First-principles data

When an O atom (bonded to 1 In and 2 Ga; 2.68 Å from the defect) at interstitial H (charge -1; as H on metal; nearest metals Ga at 1.6 Å, Ga at 2.2 Å, Ga at 2.6 Å, In at 2.8 Å and Ga at 3.1 Å) in amorphous In-Ga oxide (In:Ga = 1:2) is calculated with HSE06 on r2SCAN geometries (remark: such values missed their lab check; a learned potential made the glass; usually not the lowest form at this charge), the ¹⁷O quadrupole coupling constant (C_Q) is 5.32 MHz.

When an O atom (bonded to 3 In and 1 Ga; 3.89 Å from the defect) at an O vacancy holding one H (charge +1; as H on metal; the missing O was bonded to 2 In and 2 Ga; nearest metals In at 2.1 Å, Ga at 2.2 Å, Ga at 2.4 Å, In at 2.5 Å and Zn at 2.9 Å) in amorphous In-Ga-Zn oxide (In:Ga:Zn = 2:3:1) is calculated with r2SCAN (remark: such values missed their lab check; a learned potential made the glass; the sign means little, as η is near 1), the ¹⁷O quadrupole coupling constant (C_Q) is -2.51 MHz and the quadrupolar asymmetry parameter ηQ is 0.96.

When an O atom (bonded to 3 Ga; 3.64 Å from the defect) at an O vacancy (charge +2; the missing O was bonded to 1 In and 2 Zn; nearest metals Zn at 2.0 Å, In at 2.0 Å, Zn at 2.1 Å, Ga at 3.5 Å and In at 3.7 Å) in amorphous mixed oxide of indium, gallium and zinc in the atomic proportions 1:2:1 is calculated with LAK on r2SCAN geometries (remark: such values missed their lab check; a learned potential made the glass; includes a lasting rearrangement of the glass), the ¹⁷O quadrupole coupling constant (C_Q) is 3.82 MHz.

We ran LAK on r2SCAN geometries on an O atom (bonded to 2 Ga and 1 Zn; 2.87 Å from the defect) at an O vacancy holding two H (charge 0; as two H on metals; the missing O was bonded to 2 Ga and 2 Zn; nearest metals Zn at 1.9 Å, Ga at 2.0 Å, Ga at 2.1 Å, Zn at 2.4 Å and Zn at 3.4 Å) in amorphous mixed oxide of indium, gallium and zinc in the atomic proportions 1:3:2 (remark: such values missed their lab check; a learned potential made the glass) and found that its ¹⁷O quadrupole coupling constant (C_Q) is 4.24 MHz.

We ran HSE06 on r2SCAN geometries on an O atom (bonded to 4 In; 2.96 Å from the defect) at interstitial H (charge +1; as a hydroxyl; nearest metals Zn at 2.5 Å, In at 2.8 Å, In at 2.9 Å, In at 3.0 Å and In at 3.0 Å) in amorphous In-Ga-Zn oxide (In:Ga:Zn = 10:1:1) (remark: such values missed their lab check; a learned potential made the glass; the structure isn't a minimum in HSE06; includes a lasting rearrangement of the glass) and found that its ¹⁷O quadrupole coupling constant (C_Q) is -2.66 MHz.

We ran LAK on r2SCAN geometries on an O atom (of a hydroxyl; neighbours In at 2.15 Å (which has 5 O), In at 2.18 Å (7 O), In at 2.32 Å (5 O); H at 1.006 Å; 1.01 Å from the defect) at interstitial H (charge -1; as a hydroxyl; nearest metals Ga at 2.4 Å, In at 2.5 Å, In at 2.7 Å, In at 2.7 Å and In at 2.8 Å) in In-Ga-O in the amorphous phase (In:Ga at. ratio 2:1) (remark: such values missed their lab check; a learned potential made the glass; metals trap two of the electrons, and in HSE06 such forms are almost never as stable as charge +1) and found that its ¹⁷O quadrupole coupling constant (C_Q) is -3.70 MHz and its quadrupolar asymmetry parameter ηQ is 0.61.

We ran HSE06 on r2SCAN geometries on an O atom (bonded to 1 In, 1 Ga and 2 Zn; to 1 In, 1 Ga and 1 Zn without the defect; 3.82 Å from the defect) at interstitial H (charge -1; as a hydroxyl; nearest metals Ga at 2.4 Å, In at 2.7 Å, Ga at 3.0 Å, Ga at 3.3 Å and Ga at 3.4 Å) in amorphous mixed oxide of indium, gallium and zinc in the atomic proportions 1:4:1 (remark: such values missed their lab check; a learned potential made the glass; metals trap two of the electrons, and in HSE06 such forms are almost never as stable as charge +1; includes a lasting rearrangement of the glass; the sign means little, as η is near 1) and found that its ¹⁷O quadrupole coupling constant (C_Q) is -1.60 MHz.

When an O atom (bonded to 1 In and 3 Zn; 3.09 Å from the defect) at two interstitial H from a split H2 (charge 0; as one H on metal and a hydroxyl; the metals nearest to either H are Zn at 1.7 Å, Zn at 1.7 Å, Zn at 2.3 Å, Zn at 2.4 Å and Zn at 2.6 Å) in In-Zn-O in the amorphous phase (In:Zn at. ratio 1:5) is calculated with HSE06 on r2SCAN geometries (remark: such values missed their lab check; a learned potential made the glass), the ¹⁷O quadrupole coupling constant (C_Q) is 4.62 MHz.

We ran HSE06 on r2SCAN geometries on an O atom (bonded to 1 Ga and 3 Zn; 3.38 Å from the defect) at an O vacancy (charge +2; the missing O was bonded to 4 Zn; nearest metals Zn at 1.9 Å, Zn at 2.1 Å, Zn at 2.4 Å, Zn at 3.0 Å and Zn at 3.3 Å) in Ga-Zn-O in the amorphous phase (Ga:Zn at. ratio 1:2) (remark: such values missed their lab check; a learned potential made the glass) and found that its ¹⁷O quadrupole coupling constant (C_Q) is -1.58 MHz.

We ran LAK on r2SCAN geometries on an O atom (bonded to 4 In; 2.93 Å from the defect) at an O vacancy holding one H (charge +1; as H on metal; the missing O was bonded to 2 In, 1 Ga and 1 Zn; nearest metals Ga at 1.8 Å, Zn at 2.3 Å, In at 2.6 Å, In at 2.9 Å and In at 3.1 Å) in amorphous mixed oxide of indium, gallium and zinc in the atomic proportions 3:1:1 (remark: such values missed their lab check; a learned potential made the glass) and found that its ¹⁷O quadrupole coupling constant (C_Q) is 1.82 MHz.

We ran r2SCAN on an O atom (bonded to 3 In and 1 Ga; 3.39 Å from the defect) at an O vacancy (charge 0; the missing O was bonded to 1 In and 2 Ga; nearest metals In at 1.6 Å, Ga at 1.7 Å, Ga at 2.2 Å, Zn at 3.4 Å and Zn at 3.5 Å) in amorphous mixed oxide of indium, gallium and zinc in the atomic proportions 2:1:1 (remark: such values missed their lab check; a learned potential made the glass) and found that its ¹⁷O quadrupole coupling constant (C_Q) is 3.77 MHz and its quadrupolar asymmetry parameter ηQ is 0.88.

We ran r2SCAN with semicore states on an O atom (bonded to 1 In and 3 Zn at 1.90 to 2.06 Å) in amorphous mixed oxide of indium, gallium and zinc in the atomic proportions 2:1:3 (quenched, defect-free, sample ID 3) (remark: such values missed their lab check; a learned potential made the glass) and found that its ¹⁷O quadrupole coupling constant (C_Q) is 1.70 MHz.

We ran LAK on r2SCAN geometries on an O atom (bonded to 3 In and 1 Zn at 2.02 to 2.29 Å) in In-Zn-O in the amorphous phase (In:Zn at. ratio 5:1) (quenched, defect-free, sample ID 6) (remark: such values missed their lab check; a learned potential made the glass) and found that its ¹⁷O quadrupole coupling constant (C_Q) is 3.36 MHz.

We ran r2SCAN on an O atom (bonded to 2 Ga and 1 Zn; 2.85 Å from the defect) at an O vacancy holding one H (charge +1; as H on metal; the missing O was bonded to 3 Ga; nearest metals Ga at 1.8 Å, Ga at 1.9 Å, Ga at 2.8 Å, Ga at 3.5 Å and Ga at 3.7 Å) in amorphous Ga-Zn oxide (Ga:Zn = 2:1) (remark: such values missed their lab check; a learned potential made the glass; includes a lasting rearrangement of the glass) and found that its ¹⁷O quadrupole coupling constant (C_Q) is 5.92 MHz and its quadrupolar asymmetry parameter ηQ is 0.57.

When an O atom (bonded to 2 Ga and 2 Zn; to 2 Ga and 1 Zn without the defect; 3.83 Å from the defect) at an O vacancy with one H 2.2 Å away (charge -1; as H on metal; the missing O was bonded to 2 Ga and 1 Zn; the metals nearest to the vacant site are Ga at 1.6 Å, Zn at 1.7 Å, Ga at 2.7 Å, Zn at 3.1 Å and Zn at 3.2 Å) in amorphous mixed oxide of indium, gallium and zinc in the atomic proportions 1:1:2 is calculated with r2SCAN (remark: such values missed their lab check; a learned potential made the glass; metals trap two of the electrons, and in HSE06 such forms are almost never as stable as charge +1; includes a lasting rearrangement of the glass), the ¹⁷O quadrupole coupling constant (C_Q) is -2.79 MHz and the quadrupolar asymmetry parameter ηQ is 0.65.

We ran LAK on r2SCAN geometries on an O atom (of a hydroxyl; neighbours Zn at 2.04 Å (which has 4 O), Ga at 2.15 Å (5 O), In at 2.31 Å (5 O); H at 0.967 Å; 0.97 Å from the defect) at interstitial H (charge -1; as a hydroxyl; nearest metals Zn at 2.5 Å, Zn at 2.6 Å, Ga at 2.7 Å, In at 2.7 Å and In at 2.8 Å) in amorphous mixed oxide of indium, gallium and zinc in the atomic proportions 5:1:6 (remark: such values missed their lab check; a learned potential made the glass; it may ionize in a larger cell; metals trap two of the electrons, and in HSE06 such forms are almost never as stable as charge +1; includes a lasting rearrangement of the glass) and found that its ¹⁷O quadrupole coupling constant (C_Q) is -6.92 MHz and its quadrupolar asymmetry parameter ηQ is 0.37.